First-principles data

According to r2SCAN meta-GGA, the point defect Pt_Hf in monoclinic ZrHfO4 (#7) (polar orthorhombic phase, Hf and Zr in alternate (001) planes, charge -2, atom: Zr with 7 O at 2.04 to 2.33 Å and 1 Pt at 2.86 Å, 2.9 Å from the defect) has a ground-state Bader charge of Zr of 2.63 e and a Zr Bader charge variation ΔQ with respect to the perfect lattice of -0.04 e.

According to r2SCAN meta-GGA, F on O's site next to Ge on Zr's site in monoclinic ZrO2 (P21/c) (charge -1, on the O site with 3 Zr at 2.05 to 2.16 Å) has a Bader charge of one Zr atom 3.1 Å from the defect center of 2.67 e, a net Bader charge of one oxygen atom located 3.2 Å from the center of the defect, for the lower-valued of 2 kinds of site there of -1.37 e, a Bader charge on a single O atom at 3.2 Å from the defect centre, the higher of 2 distinct values there of -1.31 e, a Bader charge of one O atom 3.3 Å from the defect center of -1.34 e, an average Bader charge of 2 Zr atoms 3.4 Å from the defect center of 2.66 e and a Bader charge of one O atom 3.5 Å from the defect center of -1.36 e.

At the r2SCAN meta-GGA level, interstitial Zr in amorphous W2N (relaxed from the largest voids, site-averaged) (remark: a learned potential made the glass) shows a q_Bader(Zr) at the lowest-barrier saddle point of 1.95 e, a Bader volume of Zr at the saddle point of the lowest-barrier hop of 12.1 Å3, a magnetic moment of Zr at the saddle point of the lowest-barrier hop of 0.0 μB and a minimum Zr–neighbour separation at the saddle point of the most facile hop of 2.10 angstrom.

According to r2SCAN meta-GGA, substitutional Zr on the Ga site at the (111) intrinsic stacking fault in cubic GaN (#216) (net charge +1 e) has a net atomic charge of Zr from Bader analysis, site nearest the fault plane of 2.32 e, a nearest-neighbor distance of Zr on the site nearest the fault plane of 2.054 angstrom, a Q_Bader(Zr), far from the fault of 2.30 e and a nearest-neighbor distance of Zr far from the fault of 2.052 angstrom.

At the r2SCAN on r2SCAN+rVV10 geometries level, a Zr atom (in Cl3Zr; bonded to 3 Cl, and to 3 F of the surface) of reacted ZrCl4 (split into Cl3FZr (with F from the slab, on F) and Cl (on Si)) on Si(100)-(2×1) with the dangling bond of every dimer atom saturated by one F (0.85 nm⁻² coverage) (remark: other products may be lower) shows a Bader charge on Zr in the ground state of 2.47 e.

According to r2SCAN on r2SCAN+rVV10 geometries, a Zr atom (in ClZr; bonded to Cl, and to 3 O of the surface) of the adsorbed product of the step O-H* + (O)2ZrCl2* → (O)3ZrCl* + HCl (earlier: ZrCl4 binds at O-H and loses Cl as HCl, then the grafted group loses Cl as HCl to another O-H) on amorphous SiO2 with 4.1 OH per nm² (coverage 0.69 per nm²) (remark: one small patch, and a learned potential made the glass; the surface is metastable, as it has a lower form; the product may have lower forms) has a Bader charge on Zr in the ground state of 2.57 e, a final-state Bader charge of Zr, including the core-hole charge of 2.61 e and a Bader electrons gained by the adsorbate upon core-hole creation (overestimates the charge transfer) of 0.68.

At the r2SCAN meta-GGA level, Zr substituting for B at the (111) coherent twin boundary in cubic BN (#216) (rotation twin, q = +1) shows a net atomic charge of Zr from Bader analysis, site nearest the fault plane of 2.26 e, a nearest-neighbor distance of Zr on the site nearest the fault plane of 1.899 angstrom, a Q_Bader(Zr), far from the fault of 2.26 e and a nearest-neighbor distance of Zr far from the fault of 1.906 angstrom.

According to r2SCAN on r2SCAN+rVV10 geometries, a Zr atom (bonded to 4 N, and to O of the surface) of intact adsorbed Zr(NEtMe)4 on hydroxylated (0001) surface of α-Al2O3 with a bridging OH density of 15.3 nm⁻² (0.73 nm⁻² coverage) has a Bader charge on Zr in the ground state of 2.36 e, a final-state Bader charge of Zr, including the core-hole charge of 2.25 e and a Bader electrons gained by the adsorbate upon core-hole creation (overestimates the charge transfer) of 0.13.